{"compound": "Pd5Ge", "space_group": "C2/m", "system": "on the lattice of Cu5Ge", "method": "r2SCAN", "average nearest-neighbour interatomic distance [angstrom]": 2.539, "mean distance between the palladium site and the 12 closest atoms [angstrom]": 2.574}
{"compound": "Ga3AlRb4Si2Ge2", "space_group": "Imm2, orthorhombic", "system": "+2.4% uniaxial strain along [001]", "method": "PET-MAD-S 1.6+D3(BJ) (machine-learned potential)", "lowest zone-center optical phonon frequency (negative if imaginary) [cm-1]": 48.19}
{"compound": "RhCuMo2", "space_group": "P4/mmm, tetragonal", "method": "PET-MAD-S 1.6 (machine-learned potential)", "compression modulus [GPa]": 233}
{"compound": "Sr3As2", "space_group": "P-3m1, trigonal", "method": "PBEsol", "harmonic average of the effective mass of holes over crystal directions [m_0]": 0.254, "G_VRH [GPa]": 17.54, "E_VRH [GPa]": 45.30, "C11 [GPa]": 67.86, "C12 [GPa]": 31.03}
{"compound": "ordered Mg0.75Zn0.25O", "space_group": "P-6m2, hexagonal", "method": "PET-OMAD-S (machine-learned potential)", "mean κ_lat (T = 300 K) [W m⁻¹ K⁻¹]": 27.21, "κL perpendicular to c at 300 K [W m⁻¹ K⁻¹]": 22.74, "lattice contribution to the c-axis thermal conductivity at 300 K [W m⁻¹ K⁻¹]": 36.17, "lattice thermal conductivity (κxx + κyy + κzz)/3 at 300 K with one isotope per element [W m⁻¹ K⁻¹]": 28.27}
{"compound": "CsMgRbF4", "space_group": "I4mm, tetragonal", "method": "rev-vdW-DF2", "computed band gap [eV]": 6.03}
{"compound": "Mg4Cl3FAt4", "space_group": "I-42m, tetragonal", "method": "rVV10", "lowest zone-center optical phonon frequency (negative if imaginary) [cm-1]": -105.6}
{"compound": "Sr3Sc2O5Te", "space_group": "P4/mmm", "method": "PBEsol", "θD from elastic constants [K]": 397.9}
{"compound": "TaNaLi2S4", "space_group": "P-42m, tetragonal", "system": "+1.5% biaxial strain in the (001) plane", "method": "PBEsol", "V/N [Å³/atom]": 32.1}
{"compound": "Y2CuAl", "space_group": "P4/mmm", "method": "optB88-vdW", "heat of formation [eV per atom]": -0.37}
{"compound": "SnNbSeTe3", "space_group": "P3m1, trigonal", "method": "MS2", "remark": "doubtful: it includes the strain energy of another functional's geometry", "heat of formation [eV per atom]": -0.29}
{"compound": "Pd8VTi", "space_group": "P4/m, tetragonal", "method": "r2SCAN", "computed band gap [eV]": 0.00}
{"compound": "Cu3Zr2Si", "space_group": "R-3m, rhombohedral", "method": "r2SCAN", "heat of formation [eV per atom]": -0.38}
{"compound": "Ti3Ge", "space_group": "I4/mmm", "method": "PBEsol", "(ρλ)_avg over directions [10⁻¹⁶ Ω m²]": 12.25, "in-plane ρλ product [10⁻¹⁶ Ω m²]": 11.23, "bulk resistivity × MFP, c direction [10⁻¹⁶ Ω m²]": 14.95, "Poisson's ratio (Hill)": 0.285}
{"compound": "Zn2Pt3Mo", "space_group": "P4/mmm, tetragonal", "method": "HSE06", "C33 [GPa]": 293.6, "C44 [GPa]": 94.95, "Poisson's ratio (Hill)": 0.303, "longitudinal wave velocity of the polycrystalline aggregate [km/s]": 4.731, "S-wave velocity of the polycrystalline material [km/s]": 2.515, "θD from elastic constants [K]": 343.0}
{"compound": "Al4GaAs4P", "space_group": "I-4m2, tetragonal", "method": "GW (G₀W₀@HSE06)", "computed lowest direct band-gap energy E_dir [eV]": 2.076}